Computed values

Ta4V2C3 (space group P3m1, No. 156)
functional: HSE12s+SOC
electronic DOS in a window of about ±0.2 eV centered on the Fermi energy: 0.136 states/eV per atom

Sn2TiSe4Te2 (space group C2/m, No. 12), 4.5 GPa
functional: HSE06+D3(BJ)
electronic DOS in a window of about ±0.2 eV centered on the Fermi energy: 0.251 states/eV per atom

Ta2V3 (space group Fmmm), at 12 GPa
functional: GGA-PBEsol
electronic DOS in a window of about ±0.2 eV centered on the Fermi energy: 1.258 states/eV per atom

NbB2 (space group R-3m, No. 166)
functional: r2SCAN+rVV10
electronic DOS in a window of about ±0.2 eV centered on the Fermi energy: 0.486 states/eV per atom
average band velocity magnitude at EF: 4.999 10⁵ m/s

NdCoSi3 (space group I4mm, No. 107)
functional: HSE
electronic DOS in a window of about ±0.2 eV centered on the Fermi energy: 0.644 states/eV per atom
spin polarization near the Fermi level: 64.96 %
maximum site-projected spin moment: 3.226 μ_B

W5Ag (space group Cmmm, No. 65), (001)-plane biaxial strain: -1%
functional: HSE
electronic DOS in a window of about ±0.2 eV centered on the Fermi energy: 0.488 states/eV per atom
total energy per atom referenced to zero strain: 5.122 meV/atom
mean in-plane stress (negative in compression): -5.390 GPa

CaIrGe2 (space group R-3m, No. 166)
functional: optB86b-vdW+U
electronic DOS in a window of about ±0.2 eV centered on the Fermi energy: 0.589 states/eV per atom
average band velocity magnitude at EF: 4.131 10⁵ m/s

Cu3AgIn (space group Cm, No. 8), 10 GPa
functional: DFT-LDA
electronic DOS in a window of about ±0.2 eV centered on the Fermi energy: 0.261 states/eV per atom

KNi2Se2 (space group I4/mmm), at 8 GPa
functional: r²SCAN
electronic DOS in a window of about ±0.2 eV centered on the Fermi energy: 0.938 states/eV per atom
Drude plasma energy ħω_p averaged over directions: 3.592 eV
ħω_p,ab: 3.949 eV
intraband plasma energy for polarisation parallel to the c axis: 2.743 eV
direction-averaged ρλ: 12.49 10⁻¹⁶ Ω m²
resistivity–mean free path product in the basal plane: 9.834 10⁻¹⁶ Ω m²

Ru2PtAl3 (space group Cmmm, No. 65), 4.5 GPa
functional: GGA-PBEsol
electronic DOS in a window of about ±0.2 eV centered on the Fermi energy: 0.266 states/eV per atom

TiBiS2 (space group P-6m2, No. 187), at the lattice parameters of TiBiSe2
functional: rSCAN
electronic DOS in a window of about ±0.2 eV centered on the Fermi energy: 0.311 states/eV per atom
average band velocity magnitude at EF: 6.990 10⁵ m/s
spin polarization near the Fermi level: 28.92 %
maximum site-projected spin moment: 0.709 μ_B

Ru2AgCu3 (space group Amm2), at 3 GPa
functional: HSE
electronic DOS in a window of about ±0.2 eV centered on the Fermi energy: 0.650 states/eV per atom